Simulation summary

sodium potassium fluorosilicate (KNaSiF$_6$) (space group F$\bar{4}$3m), site: K by an estimate of Eu²⁺'s light (r2SCAN+U ΔSCF and a learned potential's force constants, scaled to measurement) => estimated E$_{em}$(Eu²⁺, 5d → 4f) 3.81 eV
strontium thioaluminate (SrAl$_2$S$_4$) (space group P4/nbm) by an estimate of Eu²⁺'s light (r2SCAN+U ΔSCF and a learned potential's force constants, scaled to measurement) => estimated E$_{em}$(Eu²⁺, 5d → 4f) 2.73 eV
B$_3$Ba$_4$KN$_6$ (space group Im$\bar{3}$m) by an estimate of the light of Eu²⁺ (r2SCAN+U ΔSCF and a learned potential's force constants, scaled to measurement) => estimated E$_{em}$(Eu²⁺, 5d → 4f) 1.95 eV
cubic perovskite potassium trifluoromagnesate by an estimate of Eu²⁺'s light (r2SCAN+U ΔSCF and a learned potential's force constants, scaled to measurement) => estimated E$_{em}$(Eu²⁺, 5d → 4f) 3.73 eV